Calculations on Zn4O3S (space group I-42m) with r2SCAN + spin-orbit coupling yield a undoped Seebeck coefficient with scattering by density of states (900 K) of -694 μV/K.